DFT results

Compound, Symmetry, System, Theory, Remark, Result
amorphous Al₂O₃ bearing 7.2 fluorine atoms per square nanometer, -, "F atom (bonded to C; one of 6 alike) of intact adsorbed hexafluoroacetylacetone (enol), surface coverage 0.90 nm⁻²", HSE06 ΔSCF on r2SCAN+rVV10 geometries, "its lab check passed, but had no case like this; one small patch, and a learned potential made the glass; the surface is metastable, as it has a lower form", BE(F 1s) relative to E_vac of the surface prior to adsorption (single-line experimental calibration) 694.77 eV
cubic gallium phosphide, #216, "copper interstitial at the P-core 30-degree Shockley partial, Burgers vector 1/6⟨112⟩, line along ⟨110⟩, glide plane (111), core structure: glide set, with its core atoms paired along the line, one defect per 15.4 Å of line", r²SCAN, "this method missed its lab check in Si; includes the potential of a charged line, which depends on the cell", "defect–dislocation binding energy at EF = EV + 0.29 eV, positive for attraction 0.43 eV; defect–dislocation binding energy at EF = EV + 1 eV, positive for attraction 1.85 eV"
O vacancy near the o-Hf₀.₅Zr₀.₅O₂(100)/a-Al₂O₃ interface, -, "3-coordinated site (all Al) in amorphous Al₂O₃, 1.3 Å away from interface 1", TASK, one site in one model; shallow levels aren't counted; includes a wider rearrangement of the stack; a lower structure may be missing, lowest-energy charge state with the Fermi level at the valence-band maximum of orthorhombic Hf₀.₅Zr₀.₅O₂ 2 e; most stable charge state for EF at the conduction band minimum of orthorhombic Hf₀.₅Zr₀.₅O₂ 0.00 e
"In₂O₃(111) (bixbyite, hydroxylated, bridging OH: 3.4 nm⁻²)", -, "S atom (in SH; bonded to H, and to 2 In of the surface) of the adsorbed product of the step OH* + H2S → SH* + H2O, surface coverage 0.56 nm⁻²", HSE06 ΔSCF on r2SCAN+rVV10 geometries, not checked against measurements; the product may have lower forms, sulfur 2p3/2 core-electron binding energy shift (ΔCEBE) from S bonded to 2 H in gaseous H₂S -3.73 eV
a shorted capacitor of tetragonal (P4mm) BaTiO3 (001) on SrO-ended SrRuO3(001) and under Ag(001), -, "17 cation planes thick, ending in TiO2, cubic perovskite SrRuO3 and fcc Ag strained to fit the film, abrupt single-domain model, polarized away from the top interface, reached by spontaneous reversal from the opposite polarity", PBEsol with a finer k-mesh on r2SCAN+rVV10 geometries, "the same calculation in HSE06 missed its lab check; sensitive to spin; carriers spilled into the film in r2SCAN+rVV10, so barriers and fields reflect a pinned band edge, not the interface", electron barrier height for polarization directed away from the interface 0.02 eV; φBn at the interface where P points from the film into the electrode 0.07 eV; φBp at the interface where P points from the electrode into the film 1.81 eV; EF − EV at the interface that the polarisation points towards 1.76 eV
c-boron nitride, -, "point defect Cl_N, zero net charge", r²SCAN, -, nearest-neighbor Cl–B distance 1.82 Å; spring constant for stretching between chlorine and the closest boron atom 8.8 eV/Å²; d(Cl–B) for the 2nd–3rd nearest B atoms 1.83 Å; bond-stretching force constant between chlorine and each of its 2nd to 3rd closest boron atoms 7.6 eV/Å²; distance between Cl and its 4th closest B neighbour 2.24 Å; bond-stretching force constant k between Cl and its 4th closest B atom 4.3 eV/Å²
α-cristobalite SiO₂(101) slab bearing 4.9 single silanols (≡Si-OH) per square nanometer of surface, -, "band of the O-H stretch of weakly hydrogen-bonded OH bonded to Si (the lower in wavenumber of 2 such; 2 modes per cell) at the reacting site before the step O-H* + SiMe3(NMe2) → O-SiMe3* + HNMe2, 1.6 nm² surface cell", r2SCAN+rVV10, such values missed their lab check in r2SCAN+rVV10, intensity-weighted centroid of the harmonic frequencies 3697 cm⁻¹; harmonic wavenumber ν̃ of the deuterated analogue (D instead of H) 2693 cm⁻¹
outward diffusion of H at the Rh(100) surface, -, "the most weakly bound atom of an adsorbed layer of 15.5 H atoms/nm² (9 per cell), with the others left on the surface, from its most stable site 2.15 to 4.3 Å deep to that up to 2.15 Å deep, no tunneling", r2SCAN+rVV10 + harmonic transition-state theory on rescaled rev-vdW-DF2 geometries and vibrations, not checked against measurements, base-10 logarithm of the rate constant in s⁻¹ at 200 °C 7.0; base-10 logarithm of the rate constant in s⁻¹ at 300 °C 8.0; base-10 logarithm of the rate constant in s⁻¹ at 400 °C 8.7
third transition state in the aqueous cleavage of the Ge-O bond of Ge(OH)3-OSiH3 (a cluster model of SiGe's oxide) by H3PO4, -, "6 further explicit waters, etchant at 1 mol/L, associative path; at this point: Ge-O breaks", ωB97M-V/SMD//B3LYP-D4, -, WBI(Ge–O_leaving) 0.14; IAO partial charge of the central Ge 1.77 e; IAO charge on the leaving O -0.89 e
"H-adsorbed ZrN(100) (θ = 4.8 H/nm², initially adsorbate-free surface)", -, 0.84 nm² supercell, r2SCAN+rVV10, "a rebuilt layer, which a real surface needn't reach; from a provisional projection", "initial-state average ICOHP of the back bonds to N left unbroken, for surface Zr that gains 1 added H neighbours -3.69 eV; average Zr-N back-bond ICOHP after surface modification (unbroken bonds, surface Zr with 1 added H) -3.57 eV"
O vacancy with added NH near the interface of amorphous HfO₂ on amorphous In₂O₃, -, at a depth of 2.4 Å in amorphous In₂O₃ from interface 1, r²SCAN, one site in one model; the glass itself may hold the carrier; the passivant doesn't stay bonded at the defect; the defect moves or rebonds away from this site; includes a wider rearrangement of the stack; the same calculation in HSE06 missed its lab check, +6/+5 trap level above the valence band edge of amorphous In₂O₃ 0.18 eV; +5/+3 trap level above the valence band edge of amorphous In₂O₃ 0.70 eV
the reaction CH3CH2OH* → CH2CH2OH* + H* on Ru(0001) precovered with 1.3 cod per nm², -, "1.59 nm² cell, cod: 1,5-cyclooctadiene", harmonic transition-state theory on rev-vdW-DF2, this method missed its lab check on clean surfaces' barriers, "log10 of the forward rate constant in s⁻¹ at 200 °C 6.5; log10 of the forward rate constant in s⁻¹ at 300 °C 7.4; log10 of the forward rate constant in s⁻¹ at 400 °C 8.1; log10 of the site-normalized backward rate constant in s⁻¹ at unit coverages, 300 °C 6.1"